Magnesium-site cadmium (Cd(Mg)) (site 1 of 2) in ordered Mg0.5Hg0.5S [P1] (1 of 8 replaced) was studied in PBEsol, where its energy of substitution equals 1.56 eV. Within MACE-MPA-0 (machine-learned potential), antimony-site beryllium (Be(Sb)) (5-fold site) in stibnite Sb2S3 (1 of 16 replaced) (remark: doubtful: it includes the strain energy of another functional's geometry) is found to have an energy of substitution of -0.38 eV. Aluminum-site tin (Sn(Al)) (next to 2 As and 2 P) in ordered Ga0.5Al0.5P0.25As0.75 [Amm2] (1 of 8 replaced) was studied in optB88-vdW (remark: doubtful: it includes the strain energy of another functional's geometry), where its energy of substitution equals 2.06 eV. Barium-site lanthanum (La(Ba)) in Ba2Ti5O9 [P4/mmm] (1 of 4 replaced) was studied in PET-OMAD-S (machine-learned potential), where its energy of substitution equals 1.23 eV. Within HSE06, As substituting for Ge in Zr3Ti3Ge2Si [P31m] (1 in 12) is found to have an energy of substitution of -1.12 eV. Within optB88-vdW, germanium-site tantalum (Ta(Ge)) in rutile GeO2 (1 of 8 replaced) (remark: doubtful: it includes the strain energy of another functional's geometry) is found to have an energy of substitution of -2.79 eV. Within WC, scandium-site zirconium (Zr(Sc)) (site 2 of 2) in MgSc4In3 [Pmma] (1 of 16 replaced) (remark: doubtful: it includes the strain energy of another functional's geometry) is found to have an energy of substitution of 0.36 eV. Bismuth-site tin (Sn(Bi)) in Cs2Sr2AsBi [P4mm] (1 of 4 replaced) was studied in r2SCAN+D3(BJ), where its energy of substitution equals 1.76 eV.